Computed values

| compound | system | method | remark | net Ni growth per cycle (200 °C) [atoms/nm²] |
|---|---|---|---|---|
| two-step thermal ALD cycle Ni(dmap)2 → SiH(CH3)3 depositing Ni on Ni(111) | doses: 10 Pa for 2 s then 100 Pa for 10 s, with 5 s purges, dmap: 1-dimethylamino-2-propoxide | a mean-field microkinetic model on optB88-vdW//rev-vdW-DF2 (worse than guessing on published processes) | this model missed its lab check; the model has no sink for the precursor's carbon, so any that stays limits growth; no growth of Ni, with solid C favoured; that may be false, as this functional puts deposition too far uphill; the precursor alone deposits more if its residues can form a compound | 0.00 |